Computed values

Formula & Symmetry & Theory & Density of states within about 0.4 eV of the Fermi level [states/eV per atom] & Spin polarisation near the Fermi level [%] & Shear modulus (Hill average) [GPa] & Young's modulus (Hill average) [GPa] & Elastic constant C11 [GPa] & Elastic constant C12 [GPa] \\
\hline
tetragonal MnPdNi$_4$ & P4mm & PBEsol & 1.371 & -40.30 & 72.28 & 191.1 & 267.4 & 80.74 \\